DFT results

| formula | space group | case | functional | remark | result |
|---|---|---|---|---|---|
| elementary step N2H4* → NH2NH* + H* on (CH3)3CN-covered Mo(321) with 3.0 preadsorbed (CH3)3CN per nm² | - | in-plane cell area 1.67 nm² | harmonic transition-state theory on optB88-vdW//rev-vdW-DF2 | the same calculation in rev-vdW-DF2 missed its lab check on clean surfaces' barriers; the layer has a lower arrangement that the search missed; the search may have missed a lower arrangement of the layer | 200 °C forward rate constant, log10(k/s⁻¹) 8.9; 300 °C forward rate constant, log10(k/s⁻¹) 9.7; 400 °C forward rate constant, log10(k/s⁻¹) 10.3 |
| beta-silicon carbide | - | hydrogen at an interstitial site complexed with hydrogen at an interstitial site (H_i–H_i), 3C polytype, charge 0, Cs symmetry, atom: the defect's H nearest to Si, with 1 Si as neighbours | r2SCAN | - | Einstein wavenumber ν̃_E in the stiffest direction with the remaining atoms held fixed 2236 cm⁻¹; single-atom vibrational frequency along the axis of intermediate stiffness with all other atoms frozen 1371 cm⁻¹; Einstein-oscillator wavenumber ν̃_E for one atom vibrating along its axis of smallest force constant in an otherwise rigid lattice 1363 cm⁻¹ |
| clean germanium (001) surface with a 2×1 reconstruction | - | reaction AlCl3(g) → AlCl2* + Cl* (dissociative adsorption; the two halves go to the two atoms of one dimer) at whichever two nearby dimer atoms give the lowest path (bare Ge and bare Ge), A = 2.56 nm² per surface cell | HSE06-D3(BJ)//r2SCAN+rVV10 | r2SCAN+rVV10 missed its lab check on barriers; the saddle may be that of another motion | activation barrier from the adsorbed state 0.51 eV; ETS − E(separated reactants) -1.44 eV; backward reaction barrier 0.05 eV; overall activation energy, largest rise from any state to a later one 0.51 eV |
| hexagonal niobium mononitride | P-6m2 | vacancy-mediated migration of gallium, substitutional on the N site, paired with V_N | optB86b-vdW on r2SCAN geometries | not checked against measurements | binding energy of the solute–vacancy pair (positive values mean binding) 0.49 eV |
| the aqueous cleavage of the Mo-O bond of MoO2(OH)-OMoO2OH (a cluster model of MoO3) by H2PO4⁻ | - | 3 further explicit waters, etchant at 1 mol/L, a path on which the metal first binds the new group | ωB97M-V/SMD//B3LYP-D4 | this method missed its lab check; the change with temperature is unreliable; the metal has fewer neighbors than in many solids, so may react far more easily than its film; the metal may hold too few waters; ωB97M-V's barriers on metals are below measured ones; forms with a further bridge, which can be much lower, were left out | log10 of the pseudo-first-order Eyring rate constant per bond in s⁻¹ at 80 °C and 1 mol/L etchant 8.1 |
| (100) LiF surface | - | ligand transfer F* + SnCl2 → Cl* + SnFCl, which hands Cl to a top Li atom (originally bonded to 5 F), surface area of 1.18 nm² per cell | ωB97M-V//r2SCAN+rVV10 | not checked against measurements | adsorption energy of the reactant in the initial state, negative when bound -0.99 eV; energy change of reaction at infinite separation of reactants and products, using the lowest-energy form of the surface found 0.50 eV |
| H-terminated (110) face of diamond | - | reaction CH3(g) + H* → CH4(g) (abstraction by a radical) at a surface C atom, A = 1.07 nm² per surface cell | HSE06-D3(BJ)//r2SCAN+rVV10 | r2SCAN+rVV10 missed its lab check on barriers | activation barrier from the adsorbed state 0.41 eV; ETS − E(separated reactants) 0.27 eV; reverse barrier height with respect to the products in their adsorbed state 0.91 eV; ΔE‡_overall, largest rise from any state to a subsequent one, desorption step included 0.41 eV |
| cation–anion co-doped tetragonal ZrO2 (P42/nmc) with Al on 6.25% of cation sites and Cl on 3.12% of anion sites | - | fully relaxed, single Zr30Al2O62Cl2 SQS | LDA | not checked against measurements | tr(ε∞)/3 5.48 |
| clean (-111) face of ZrO2 in the monoclinic phase | - | O atom (in C12H10Co2O6; bonded to C; one of 4 alike) of reacted dicobalt hexacarbonyl tert-butylacetylene (rearranged), adsorbed at an areal density of 0.75/nm² | r2SCAN on r2SCAN+rVV10 geometries | other products may be lower | Bader charge on O in the ground state -1.14 e; spread of initial-state O 1s binding-energy shifts over like sites (maximum minus minimum) 0.45 eV |
| I transfer from adsorbed SiCl3I to the Mo/Si-terminated tetragonal MoSi2(110) surface to give SiCl3* and I* | - | - | RPBE//rev-vdW-DF2 | not checked against measurements | surface reaction energy ΔE, each adsorbate in its own cell -0.50 eV |
| amorphous Ga-Zn mixed oxide with a molar Ga-to-Zn ratio of 2:1 | - | O atom (bonded to 2 Ga and 2 Zn; 3.72 Å from the defect) at an O vacancy with one H 3.5 Å away (charge -1; as H on metal; the missing O was bonded to 2 Ga and 1 Zn; the metals nearest to the vacant site are Ga at 1.3 Å, Ga at 1.8 Å, Zn at 2.1 Å, Ga at 3.2 Å and Ga at 3.5 Å) | LAK on r2SCAN geometries | such values missed their lab check; a learned potential made the glass; metals trap two of the electrons | nuclear quadrupole coupling constant C_Q of ¹⁷O 5.21 MHz |
| rock salt ZnO with S on 2.08% of the anion sites | - | stress-free, Zn48O47S cell | LDA | the same calculation in r2SCAN+rVV10 missed its lab check | ΔE relative to wurtzite 234.7 meV per formula unit |
| titanium mononitride | Fm-3m | ordered alloy with Fe substituting for 1 of 8 Ti atoms, neutral Ti7FeN8 cell of symmetry Fm-3m, in tension along [100], other stresses relaxed | r2SCAN | - | ε_trans along [010] at ε_axial = +1% -0.2 %; ε_trans along [010] at ε_axial = +2.5% -0.5 %; ε_trans along [010] at ε_axial = +5% -0.9 %; ε_trans along [010] at ε_axial = +7.5% -1.3 %; ε_trans along [010] at ε_axial = +10% -1.6 %; ε_trans along [010] at ε_axial = +12.5% -1.9 % |
| a Si dangling bond (backed by two Si and one Ge) near the interface of SiO2 on Si0.5Ge0.5(001) strained to Si | - | 0.8 Å into the Si0.5Ge0.5 from interface 2, total charge 0, reaction: Si-H + HF → Si-F + H2 | HISS | one path at one site in one model; not checked against measurements | transition-state energy relative to the isolated neutral passivated site and gas-phase HF 1.74 eV; energy of the final state with respect to the neutral passivated site alone and a free HF molecule -0.18 eV; energy of the separated products relative to the separated reactants -0.76 eV |
| pristine copper (111) substrate | - | Cl atom (bonded to 3 Cu of the surface; one of 3 alike) of reacted BiCl3 (split into Bi (on Cu) and 3 × Cl (on Cu)), adsorbed at an areal density of 1.14/nm² | RPBE ΔSCF on r2SCAN+rVV10 geometries | its lab check passed, but had no case like this; other products may be lower | Cl 2p3/2 core-level binding energy relative to EF (calibrated against one experimental peak) 198.39 eV |
| short-circuited Pt(001)/BaTiO3(001)/Pt(001) capacitor with a tetragonal P4mm film | - | 17 cation planes thick, ending in TiO2, fcc Pt strained to fit the film, abrupt single-domain model, with Sn in place of all the outermost cations at its top interface, polarized toward the top interface, reached by spontaneous reversal from the opposite polarity, at the interface that the polarization points toward | r2SCAN+rVV10 | not checked against measurements | areal density of contacts between tin in the film and platinum in the electrode 25.4 per nm²; d_min(Sn_film–Pt_electrode) 2.94 Å; mean interfacial bond length between film Sn and electrode Pt 2.94 Å |
| Na2Si2O5 in non-crystalline form | - | one H2 molecule, at one cell's bottleneck, in a ring of 2 Na, 4 Si and 6 O atoms, centred 2.25 Å from the nearest atom of the undisturbed glass, closest contact H to O 2.10 Å, at the transition state | r2SCAN+rVV10 | a learned potential made the glass; one of the path's saddles is unconfirmed, so the barrier may be too low | rigid-host harmonic ω_max of the guest 4340 cm⁻¹; rigid-host harmonic frequency ω of guest mode 2 (in descending order of frequency) 750 cm⁻¹; 3rd highest harmonic frequency of the guest (host atoms fixed) 620 cm⁻¹; harmonic vibrational frequency of the guest's 4th highest mode with the glass atoms frozen 460 cm⁻¹; harmonic vibrational frequency of the guest's 5th highest mode with the glass atoms frozen 420 cm⁻¹ |
| cubic hafnium monocarbide | Fm-3m | Sc in solid solution, chemical potentials bounded by the elemental phases or spontaneous vacancy formation, competing compounds not considered | optB86b-vdW on r2SCAN geometries | the same calculation in r2SCAN missed its lab check; this route is in doubt | equilibrium Ea for Hf-vacancy-assisted diffusion from the ground-state site, Hf-rich 13.32 eV; equilibrium activation energy Q for diffusion via Hf vacancies in the C-rich limit, measured from its lowest-energy site 11.90 eV |
| amorphous multicomponent oxide with In, Ga and Zn cations in a mole ratio of 3:2:1 | - | O atom (neighbours Ga at 1.88 Å (which has 4 O), Ga at 1.95 Å (3 O), Zn at 2.01 Å (5 O), In at 2.32 Å (5 O); 2.52 Å from the defect) at an O vacancy (charge 0; the missing O was bonded to 2 In, 1 Ga and 1 Zn; nearest metals Zn at 1.5 Å, Ga at 1.7 Å, In at 2.2 Å, In at 2.7 Å and In at 3.2 Å), broadened by 1 eV, energy scale aligned to the experimental peak of ZnO | r2SCAN with half a core hole | not checked against measurements; a learned potential made the glass | X-ray absorption cross-section σ at O K-edge peak 1 of 2 1.21 Mb; O K-edge XAS peak cross-section (peak 2 of 2) 0.97 Mb |
| hcp Ru(0001) / AlNi-terminated Cmmm Ni5Al3(001) junction | - | bottom-up sequence, lattice matching 15:4 (surface cells), largest strain 2.7%, in-plane rotation of close-packed rows 14° per successive crystal | PBEsol + Landauer transport | the same calculation in r2SCAN missed its lab check on sharp joins of pure metals; an idealized interface | AR 1.92 fΩ m²; average electron reflection coefficient, incident from the bottom Ru 79.8 %; ⟨R⟩ from the top Ni5Al3 side 49.6 %; Landauer–Büttiker conductance per unit area 0.3365 ×10¹⁵ S/m² |
| aluminum and tungsten co-doped HfO2, antipolar orthorhombic phase (Pbca), at 6.25% and 3.12% of cation sites, respectively | - | fully relaxed, single Hf29Al2WO64 SQS | HSE06 on r2SCAN+rVV10 geometries | not checked against measurements | highest occupied state relative to that of the ferroelectric Pca2_1 phase (anion alignment) -0.10 eV; CBM relative to the polar Pca21 phase's CBM, anion-aligned -0.05 eV |
| intermediate in the aqueous cleavage of the Y-O bond of Y(OH)2(H2O)-OSi(OH)3 (a cluster model of a silicate of Y) by H2O2 (keeping its O-O bond) | - | 3 further explicit waters, etchant at 1 mol/L, a path on which the metal first binds the new group; at this point: with the bond whole and a new group other than water on the metal | ωB97M-V/SMD//B3LYP-D4 | - | WBI(Y–O_leaving) 0.46; IAO-derived charge of the yttrium center 1.41 e; charge of the departing O atom in the intrinsic atomic orbital basis -1.01 e |
| slab of hexagonal wurtzite Al0.75Y0.25N(0001) in contact on both sides with the (0001) surface of short-circuited hafnium electrodes | - | 8 cation planes thick, ordered alloy with zigzag chains of the rarer cation, hcp Hf strained to fit the film, single domain, at the interface that the polarization points away from | r2SCAN+rVV10 | not checked against measurements; the electrode is strained by up to 5.0%; an interface reacted | areal density of contacts between nitrogen in the film and hafnium in the electrode 48.3 per nm²; d_min(N_film–Hf_electrode) 2.20 Å; mean interfacial bond length between film N and electrode Hf 2.29 Å; areal density of contacts between aluminum in the film and hafnium in the electrode 24.2 per nm²; d_min(Al_film–Hf_electrode) 2.85 Å; mean interfacial bond length between film Al and electrode Hf 2.94 Å |
| reaction Si3H8* → SiH3SiH2* + SiH3* on Ni/Si-terminated NiSi(111) precovered with 6.9 Cl per nm² | - | in-plane cell area 1.16 nm² | harmonic transition-state theory on r2SCAN+rVV10//rev-vdW-DF2 | the same calculation in rev-vdW-DF2 missed its lab check on clean surfaces' barriers | log10 of the backward rate constant in site⁻¹ s⁻¹ at 300 °C and unit coverages -13.2; log10 of the reactive sticking probability at 300 °C, assuming no blocking by the layer -19.2 |
| solid Co(tBu-amd)2 | - | molecular crystal, space group Aea2, 2 formula units per primitive cell | r2SCAN+rVV10//rev-vdW-DF2 | the same calculation in rev-vdW-DF2 missed its lab check on differences between like compounds; melting and decomposition are ignored; a very soft mode may overstate the entropy and pressure | vapour pressure at 50 °C expressed as log₁₀(p/Pa) -1.2; vapour pressure at 100 °C expressed as log₁₀(p/Pa) 1.6; vapour pressure at 150 °C expressed as log₁₀(p/Pa) 3.7 |
| aluminum nitride | - | boron at the aluminum position complexed with scandium at the aluminum position (B_Al–Sc_Al), charge -1, spin 1/2, about C1 symmetry, nucleus: N with 4 Al at 1.89 to 1.94 Å and 1 Sc at 2.86 Å, 2.86 Å from the atom with the most spin | HSE06 | - | smallest-magnitude principal value of the ¹⁴N hyperfine tensor 21.8 MHz; ¹⁴N HFC principal value Aii (second largest in magnitude) 21.8 MHz; A(¹⁴N) principal value (largest in magnitude) 25.0 MHz; core contribution to A_iso(¹⁴N) -0.51 MHz |
| monoclinic HfO2 | P21/c | N on O's site next to N on O's site, on the O site with 4 Hf neighbours at a mean 2.20 Å and the O site with 4 Hf neighbours at a mean 2.20 Å, net spin 1 μB at charge -1 and 0 μB at charge -2, in a metastable form at charge -2 | HSE06 | one charge is never the lowest (negative U); the pair isn't bound at some charges | trap level Et − Ev (1−/2−) 2.01 eV; trap depth Ec − Et (1−/2−) 3.71 eV |
| amorphous In-Ga oxide (In:Ga = 3:1) | - | nearest metal to an H on metal at an O vacancy holding two H (charge +2) | LAK on r2SCAN geometries | such values missed their lab check; a learned potential made the glass; some sites include a lasting rearrangement of the glass | mean absolute ⁷¹Ga quadrupolar coupling constant C_Q over 5 sites where that atom is Ga 16.5 MHz; ⁷¹Ga QCC magnitude (C_Q), min. of 5 sites where the metal is Ga 11.4 MHz; ⁷¹Ga nuclear quadrupole coupling constant C_Q (largest absolute value, 5 sites with Ga in that position) 19.7 MHz; 1σ scatter in the magnitude of C_Q(⁷¹Ga) over 5 sites occupied by Ga 3.2 MHz |
| gallium(III) nitride | - | lithium at the gallium position complexed with silicon at the gallium position (Li_Ga–Si_Ga), charge 0, Cs symmetry, local vibrational mode: the 2nd highest of 11, mostly of atoms other than the defect's Si and Li | r2SCAN | may lie within the host's longitudinal optical band | fraction of the mode's kinetic energy on an N atom 1.79 Å from the defect's Si (largest fraction among 3 such atoms) 0.30; mode kinetic energy fraction on N at 1.79 Å from the defect Si atom (2nd highest value among 3 such neighbors) 0.25; mode kinetic energy fraction on N at 1.79 Å from the defect Si atom (3rd highest value among 3 such neighbors) 0.10; kinetic energy distribution (KED) fraction for the Si atom in the defect 0.08; mode kinetic energy fraction on N at 1.97 Å from the defect Li atom (higher value of 2 such neighbors) 0.05; KE(N)/KE(mode) for N at 1.97 Å from defect Li (lower ratio of 2 such atoms) 0.04 |
| hexacoordinate site on the (01-12) face of GaF3 | - | reaction Ga* + 3 F* + SiBr4(g) → Ga vacancy + GaF2Br(g) + SiFBr3(g) at a top Ga atom (originally bonded to 6 F), surface area of 2.01 nm² per cell | RPBE//r2SCAN+rVV10 | r2SCAN+rVV10 missed its lab check on which materials etch | overall reaction energy per atom removed 1.05 eV |
| B-tantalum(V) oxide | - | tin at the tantalum position (Sn_Ta) | DD-RSH-CAM | a further charge may be stable; this method missed its lab check | maximum stable charge state 0.00 e; lowest stable defect charge state -1 e |
| amorphous multicomponent oxide with In, Ga and Zn cations in a mole ratio of 2:3:1 | - | O atom (bonded to 1 In, 1 Ga and 1 Zn; 3.24 Å from the defect) at interstitial H (charge -1; as a hydroxyl; nearest metals Ga at 2.3 Å, Zn at 2.5 Å, Zn at 2.8 Å, Ga at 2.9 Å and In at 2.9 Å) | LAK on r2SCAN geometries | such values missed their lab check; a learned potential made the glass; it may ionize in a larger cell; metals trap two of the electrons, and in HSE06 such forms are almost never as stable as charge +1 | nuclear quadrupole coupling constant C_Q of ¹⁷O 4.50 MHz |